DFT results

Task: estimate the r²SCAN result for N_O in amorphous In-Ga-Zn-O (In:Ga:Zn = 1:4:1) (O site originally coordinated by three Ga atoms at 1.88, 1.89 and 2.00 Å) (remark: a learned potential made the glass; not checked against measurements, and a related check on crystals missed; a single hole may be bound too weakly; one site in one model; may include the glass's own relaxation; includes a lasting rearrangement of the glass).
Answer: effective correlation energy U 0.07 eV

Task: estimate the HSE result for one N atom replacing one O atom in a-InGaZnO₄ at a reduced density of 4.75 g/cm³ (O site, originally CN = 3 with r(O–Ga) = 1.83, 1.85 Å and r(O–Zn) = 1.90 Å) (remark: a learned potential made the glass; not checked against measurements, and a related check on crystals missed; a single hole may be bound too weakly; one site in one model; includes a lasting rearrangement of the glass).
Answer: effective correlation energy U 1.11 eV

Task: estimate the HSE06 (relaxed in HSE06) result for N on O's site in amorphous In-Ga-Zn oxide (In:Ga:Zn = 1:2:1) (at an O site originally bonded to Zn at 1.99 Å, In at 2.16 Å, Ga at 2.18 Å, In at 2.23 Å) (remark: a learned potential made the glass; not checked against measurements, and a related check on crystals missed; one site in one model).
Answer: effective correlation energy U 1.43 eV

Task: estimate the r²SCAN result for interstitial H near the interface of amorphous Al2O3 on β-Ga2O3(-201) (0.0 Å into the β-Ga2O3 from interface 2, bonded to 1 O at charge +1, bonded to 1 Ga at charge -1) (remark: one site in one model; the H stays a proton, with its electrons on the stack's own atoms; its depth differs with its charge; the same calculation in HSE06 missed its lab check).
Answer: effective correlation energy U (charge 0) -2.20 eV